Relaxed structures from a DFT study of amorphous Ta60Al15C25; melt-quenched

They can include metastable forms, forms that only their symmetry keeps from distorting, and reference structures, such as a clean host or a free molecule. Many lattices were held, and may come from another functional. Learned potentials proposed many of the starting structures, and made any amorphous part.

A cell of the glass (21 Al, 35 C and 84 Ta atoms), relaxed in PBEsol with its volume free:
140
Lattice="12.7066 0 0 0 12.7066 0 0 0 12.7066" pbc="T T T"
Ta 10.113 1.629 0.139
Al 1.672 2.533 0.161
Ta 5.497 1.393 0.336
Ta 5.714 5.009 0.355
Ta 1.732 5.209 0.508
Ta 2.857 10.735 0.547
Ta 11.278 4.32 0.573
Ta 10.174 11.144 0.615
C 4.178 12.408 0.63
Ta 2.305 7.989 0.66
Ta 12.448 9.495 0.83
C 10.172 6.225 0.853
Al 7.658 3.065 1.006
Ta 5.141 8.668 0.993
Ta 7.967 0.218 1.167
C 7.469 5.116 1.513
Ta 12.188 6.816 1.507
Al 12.35 1.555 1.738
Ta 9.705 8.187 1.74
Al 7.606 10.197 1.769
Ta 3.998 3.391 1.875
Ta 2.711 0.627 2.044
C 0.164 4.92 2.094
Ta 4.107 6.421 2.293
Ta 7.019 7.16 2.329
C 1.106 8.297 2.322
Ta 5.134 11.607 2.407
C 9.169 11.667 2.388
C 2.685 4.918 2.483
Ta 9.25 5.528 2.619
Al 0.339 11.539 2.673
Ta 1.394 3.308 2.841
Ta 6.058 1.512 3.14
C 5.229 8.057 3.118
Ta 10.515 0.431 3.395
Al 8.991 2.739 3.36
Ta 6.593 4.389 3.36
Ta 3.264 8.96 3.366
C 4.177 0.32 3.619
Ta 1.299 6.302 3.567
Ta 10.239 10.244 3.551
Ta 11.562 4.217 3.676
C 4.92 3.146 3.847
Ta 0.017 8.958 3.969
Ta 7.879 11.945 3.989
Al 10.732 7.169 4.074
Ta 6.269 9.634 4.069
Ta 0.516 1.099 4.351
Ta 3.609 4.691 4.445
C 4.497 10.621 4.412
Ta 3.273 1.947 4.54
C 7.305 6.038 4.465
C 3.089 6.996 4.472
Ta 2.626 11.617 4.509
Ta 8.214 7.853 4.985
C 8.815 10.252 5.131
Ta 5.128 7.089 5.205
C 11.494 0.395 5.345
Ta 9.159 4.835 5.345
Ta 5.462 12.556 5.4
Al 1.016 3.843 5.503
Ta 8.053 1.469 5.636
Ta 12.545 11.127 5.587
Ta 10.743 2.38 5.715
C 11.353 4.574 5.759
C 6.412 8.753 5.944
Ta 5.609 2.984 5.965
Ta 2.019 8.602 5.989
C 1.503 12.693 6.01
Ta 12.328 6.583 6.115
Ta 9.831 12.104 6.087
C 12.605 8.881 6.178
Ta 10.494 9.252 6.294
C 4.676 5.015 6.413
Ta 2.52 6.074 6.44
Ta 4.521 9.832 6.417
Ta 6.814 5.435 6.826
Al 3.266 0.782 6.891
Ta 7.598 10.372 6.884
C 6.53 1.433 7.089
C 4.046 7.732 7.114
Al 9.308 6.991 7.171
Ta 12.524 0.677 7.278
Ta 3.202 3.509 7.327
C 8.823 4.99 7.45
Ta 1.968 11.181 7.562
C 11.598 2.485 7.697
Ta 10.82 4.465 7.813
Ta 6.316 7.96 7.897
Ta 7.943 3.047 7.972
Al 5.146 11.88 7.952
Al 0.604 3.287 8.278
Ta 0.173 9.237 8.291
Ta 7.669 0.104 8.359
Al 10.038 1.34 8.375
Ta 4.389 5.888 8.528
Al 0.777 6.068 8.455
Ta 10.411 11.233 8.508
Ta 5.159 1.949 8.604
Ta 2.991 8.435 8.848
C 6.469 6.092 8.958
Al 11.235 7.122 8.991
C 8.307 10.82 8.967
Al 2.288 1.41 9.204
C 4.235 3.829 9.328
Ta 8.94 8.8 9.338
Ta 8.582 5.871 9.427
C 2.614 6.478 9.686
Ta 6.32 10.073 9.657
Ta 0.573 12.018 9.774
Ta 3.453 11.199 9.897
Ta 6.265 4.269 10.067
Ta 2.206 4.415 10.058
Al 5.667 0.087 10.378
Al 9.776 3.512 10.396
Ta 12.139 4.8 10.522
Ta 6.378 7.258 10.805
Ta 11.276 9.988 10.826
Al 10.865 12.699 10.836
Al 12.681 1.978 10.866
Ta 0.9 7.094 10.921
C 8.545 7.296 11.03
Ta 8.413 11.643 11
Ta 7.752 1.839 11.061
Ta 1.363 9.65 11.079
Al 4.122 9.033 11.284
C 1.935 11.595 11.448
Ta 4.079 3.204 11.497
Ta 3.753 6.344 11.639
Ta 3.078 0.584 11.717
Ta 10.64 7.253 11.708
C 6.904 0.151 11.991
C 6.291 3.187 11.952
Ta 8.28 9.094 12.138
C 12.432 5.895 12.28
Ta 8.531 5.482 12.384
Ta 5.745 11.069 12.379
C 9.292 3.49 12.452
C 10.457 9.132 12.641
Ta 0.228 12.183 12.625

A cell of the glass (21 Al, 35 C and 84 Ta atoms), relaxed in PBEsol with its volume free:
140
Lattice="12.6995 0 0 0 12.6995 0 0 0 12.6995" pbc="T T T"
Al 1.066 10.44 0.131
Ta 10.82 3.953 0.264
Ta 7.737 0.892 0.526
Ta 11.064 0.886 0.595
Ta 0.772 5.399 0.691
C 11.4 6.042 0.668
Ta 11.917 8.078 0.748
Ta 7.093 8.287 0.657
Al 1.921 8.081 0.789
Ta 6.047 10.987 0.758
Ta 7.848 3.808 0.861
Ta 9.305 6.539 1.155
C 5.18 7.46 1.332
C 6.428 2.274 1.49
Ta 2.702 2.829 1.491
Ta 1.197 0.229 1.596
Ta 3.499 6.117 1.567
Al 9.465 9.27 1.591
Ta 3.366 10.912 1.598
Ta 4.703 0.829 1.672
Ta 11.471 11.023 1.886
Al 12.657 2.983 1.969
C 9.553 4.498 1.954
Ta 5.155 3.82 2.093
Al 9.077 12.394 2.434
Ta 9.842 2.452 2.55
C 2.709 1.063 2.833
Ta 6.362 6.382 2.8
Ta 11.333 5.382 2.89
Ta 4.183 8.663 2.85
Ta 1.129 9.804 2.872
Al 6.898 9.734 2.982
C 0.299 11.737 3.222
Ta 1.295 7.04 3.337
Ta 7.083 1.688 3.517
Ta 11.272 8.43 3.499
Ta 11.872 0.791 3.584
Al 2.777 4.552 3.554
C 3.063 10.441 3.669
C 12.109 3.554 3.838
Ta 8.567 4.672 3.846
Ta 8.576 7.733 3.809
Ta 4.904 11.512 3.984
Ta 1.317 2.375 4.137
Al 9.694 10.495 4.058
Ta 4.153 1.896 4.27
C 11.955 6.682 4.432
Ta 2.07 12.273 4.386
C 8.938 2.587 4.475
Ta 5.517 4.251 4.789
Ta 4.025 6.774 4.935
Al 7.456 11.57 4.851
Ta 9.7 0.596 5.038
Ta 12.256 10.783 5.064
Ta 0.455 5.079 5.268
C 6.03 2.258 5.359
C 1.882 6.999 5.426
Ta 6.007 9.14 5.425
C 3.974 0.104 5.464
Ta 10.82 3.295 5.459
Ta 2.512 9.276 5.475
Ta 7.048 6.188 5.564
C 8.035 7.972 5.898
Ta 10.261 6.337 5.988
Ta 12.683 7.974 5.993
C 1.121 2.873 6.145
Ta 7.818 2.806 6.232
Ta 2.963 4.081 6.164
Al 5.788 0.529 6.38
C 5.447 7.358 6.421
Ta 12.496 1.153 6.52
Ta 9.27 9.425 6.635
C 0.652 9.81 6.667
Ta 2.738 1.409 6.793
C 11.71 4.928 6.86
Ta 3.932 11.349 6.993
Al 10.729 11.784 7.029
Al 8.207 12.598 7.037
Al 5.081 2.879 7.305
C 10.892 7.95 7.275
Ta 1.145 11.717 7.433
Ta 5.036 5.573 7.478
Ta 2.322 6.573 7.502
Ta 4.396 8.63 7.819
Ta 0.562 3.711 7.931
Ta 7.009 7.759 7.959
Ta 8.022 5.112 8.075
Ta 6.621 10.83 8.058
Ta 9.906 1.462 8.157
Ta 11.77 9.694 8.22
C 8.688 3.148 8.254
C 2.86 12.602 8.42
C 12.027 1.974 8.524
Ta 10.564 4.232 8.498
Ta 12.337 6.585 8.459
Ta 1.716 9.08 8.469
C 8.181 9.362 8.604
Ta 7.133 1.736 8.911
Ta 9.644 7.615 9.001
Ta 3.032 4.076 9.059
C 1.354 5.46 9.095
C 6.435 5.985 9.124
C 8.146 12.552 9.084
Ta 4.382 1.109 9.392
Ta 1.443 1.258 9.378
Ta 11.835 12.528 9.351
C 3.163 7.982 9.537
Al 4.142 10.816 9.603
Ta 9.319 10.808 9.577
C 9.349 5.468 9.75
Ta 5.81 4.076 9.901
Ta 4.747 6.771 10.126
Al 1.289 11.181 10.282
Ta 11.431 2.409 10.555
C 4.111 2.954 10.572
Ta 8.752 3.462 10.648
Al 12.224 8.465 10.645
Ta 6.848 9.299 10.552
Al 0.501 4.478 10.693
Ta 6.573 12.21 10.735
Ta 1.869 6.803 10.765
Ta 9.238 0.626 10.89
Ta 7.731 6.307 10.863
Ta 10.852 5.989 11.17
C 11.426 0.404 11.316
C 5.22 10.498 11.37
C 6.074 7.582 11.588
Al 2.928 1.781 11.697
C 7.027 4.289 11.659
Al 9.569 8.502 11.669
Ta 11.339 11.033 11.727
Ta 3.362 4.544 11.907
Ta 3.756 11.984 11.899
Ta 5.578 2.434 12.116
Al 0.621 2.334 12.359
Ta 4.427 8.762 12.427
Al 8.581 10.977 12.357
C 5.698 0.246 12.535
C 9.338 2.288 12.641
Ta 5.734 5.741 12.697

A cell of the glass (21 Al, 35 C and 84 Ta atoms), relaxed in PBEsol with its volume free:
140
Lattice="12.7312 0 0 0 12.7312 0 0 0 12.7312" pbc="T T T"
Ta 5.079 3.96 0.109
Ta 8.621 3.929 0.243
Al 1.561 8.926 0.37
Ta 6.879 9.561 0.484
Ta 12.629 6.625 0.559
Ta 1.869 11.574 0.566
Ta 3.95 0.883 0.744
Ta 6.849 1.5 0.696
C 3.586 5.38 0.664
C 4.126 11.41 0.833
Ta 7.362 6.467 0.855
Ta 10.348 1.603 1.178
C 5.72 7.901 1.222
Ta 4.047 9.281 1.379
Ta 11.73 9.463 1.377
C 10.476 3.76 1.492
C 5.084 2.503 1.626
Ta 2.293 6.644 1.762
C 11.066 7.547 1.78
C 8.29 2.416 1.868
Ta 9.44 11.341 1.902
C 12.41 1.492 1.971
Ta 12.319 12.111 2.09
Ta 10.224 5.761 2.346
Ta 5.046 6.155 2.293
Ta 3.327 3.788 2.399
Ta 9.178 8.481 2.396
C 7.655 10.158 2.379
Ta 12.452 3.545 2.512
Ta 6.654 3.721 2.526
Ta 6.259 11.785 2.453
C 1.496 11.835 2.745
Ta 1.691 1.306 2.754
Ta 3.523 11.709 2.921
Ta 1.545 9.651 3.055
Ta 6.151 8.7 3.221
Ta 8.31 0.782 3.325
Ta 9.409 3.428 3.411
C 3.875 9.65 3.45
C 3.384 5.626 3.521
Ta 12.552 7.393 3.526
Ta 4.897 1.678 3.574
C 1.606 3.316 3.655
Ta 7.695 6.208 3.664
Ta 11.131 0.76 3.941
C 9.685 11.877 4.075
Ta 3.583 7.691 4.208
C 4.881 12.309 4.222
C 11.345 2.962 4.258
C 5.676 6.854 4.315
C 7.994 8.26 4.293
Ta 11.376 10.419 4.26
C 7.535 4.234 4.447
Ta 8.154 10.399 4.517
Ta 1.704 5.271 4.626
Ta 5.331 4.733 4.805
Al 11.446 5.02 4.818
Ta 1.112 12.146 4.867
Ta 9.86 7.755 5.118
Ta 0.398 2.404 5.237
Ta 3.01 2.837 5.315
C 11.897 8.388 5.252
Ta 6.505 12.705 5.264
Al 3.468 10.308 5.356
Ta 7.667 2.516 5.678
Ta 1.15 8.994 5.901
Ta 3.62 0.17 6.011
Ta 8.891 5.084 5.965
Ta 6.858 7.586 6.016
Ta 10.438 2.506 6.086
Ta 9.164 12.507 6.097
C 0.052 10.873 6.169
Al 5.253 2.241 6.426
C 7.355 11.27 6.469
Al 12.523 6.815 6.555
Al 3.466 7.173 6.754
Ta 11.782 12.577 6.932
Ta 11.304 9.608 6.969
Ta 5.755 9.958 7.062
C 12.409 2.927 7.215
Al 1.453 3.972 7.22
Al 4.147 4.63 7.345
C 1.582 7.632 7.497
Ta 8.541 10.04 7.626
Ta 9.907 7.256 7.739
C 10.196 11.369 7.702
Ta 1.138 1.316 7.762
Ta 1.541 11.264 7.836
Ta 11.5 4.749 7.915
Ta 6.7 0.183 8.006
Al 7.155 5.542 8.004
C 2.945 0.204 8.108
Al 8.822 3.239 8.106
C 9.263 5.248 8.088
Ta 3.584 2.154 8.594
Al 6.167 3.08 8.64
Al 11.225 2.208 8.664
Al 7.2 8.117 8.675
Ta 1.932 5.986 8.767
Ta 2.973 8.949 8.789
Al 4.449 11.667 8.796
Ta 9.399 0.244 8.895
Ta 0.047 8.303 8.899
Ta 4.859 6.857 9.184
Ta 10.85 10.566 9.662
C 2.825 10.861 9.696
Ta 12.439 0.224 9.883
C 7.418 0.143 9.998
Ta 0.742 3.18 10.023
Ta 7.033 10.731 10.039
C 11.452 3.926 10.101
Al 9.874 8.064 10.102
Ta 9.556 4.982 10.205
Ta 2.467 0.183 10.33
Al 3.757 4.692 10.381
Ta 8.003 2.211 10.455
Ta 12.204 6.066 10.506
C 4.009 8.214 10.55
Ta 5.477 1.324 10.737
Ta 1.035 10.425 10.71
C 10.455 12.544 10.661
Ta 6.6 4.983 10.786
Ta 1.947 7.354 11.031
Ta 10.614 1.986 11.196
Al 7.328 7.741 11.173
Ta 3.858 10.085 11.437
Al 3.022 2.517 11.517
Al 11.948 8.674 11.517
C 0.756 12.365 11.642
C 8.291 5.813 11.728
C 6.723 3.029 11.845
Ta 8.609 12.322 11.763
Ta 4.658 7.006 12.246
Ta 9.362 9.673 12.185
Ta 11.495 11.632 12.257
Ta 11.537 4.199 12.441
Al 5.805 11.894 12.363
Ta 9.978 6.888 12.52
Ta 0.546 1.548 12.606
Al 1.622 4.61 12.574
